Calculated properties

We ran r2SCAN+rVV10 on CaThI4 (P3m1) and found that its net moment is 0.00 μB per atom.